* monoclinic Pb2V2O7 (lead pyrovanadate) (P21/c, No. 14), (001) face: r2SCAN adsorption energy of CO by r2SCAN -0.11 eV, adsorption energy of H2O by r2SCAN -0.51 eV, adsorption energy of CO less that of H2O by r2SCAN 0.40 eV
* hexagonal Pt3Zr5 (P63/mcm, No. 193): r2SCAN (remark: −3.79 eV on another face) adsorption energy of CO by r2SCAN -3.028 eV
* Ti9O17 (P-1), (-111) surface: r2SCAN adsorption energy of CO by r2SCAN -0.495 eV
* tetragonal AlCo4Mn3 (I4/mmm, No. 139), (114) face: r2SCAN adsorption energy of CO by r2SCAN -2.02 eV, adsorption energy of C by r2SCAN 1.19 eV, adsorption energy of C less that of CO by r2SCAN 3.21 eV
* Ti5Sn2N3 (R-3m), (01-18) surface: r2SCAN adsorption energy of CO by r2SCAN -2.604 eV
* Zr5C4O (R-3m), (0001) surface: r2SCAN adsorption energy of CO by r2SCAN -1.721 eV
* Hf3SiC2 (P63/mmc), (0001) surface, slab: large: r2SCAN adsorption energy of CO by r2SCAN -3.291 eV
* orthorhombic Pt5Mn (Cmmm, No. 65), (131) face, slab: large: r2SCAN adsorption energy of CO by r2SCAN -1.86 eV
* monoclinic PtPdSi2 (P21/m, No. 11): r2SCAN (remark: −1.13 eV on another face) adsorption energy of CO by r2SCAN -0.76 eV
* tetragonal WSi2 (I4/mmm), (110) surface: r2SCAN adsorption energy of CO by r2SCAN -2.203 eV
* Ni3Sn2Sb (Cmcm): r2SCAN (remark: −1.42 eV and −1.70 eV on other faces) adsorption energy of CO by r2SCAN -1.66 eV
* orthorhombic TaThC2 (Pnma, No. 62): r2SCAN (remark: −2.44 eV on another face) adsorption energy of CO by r2SCAN -3.607 eV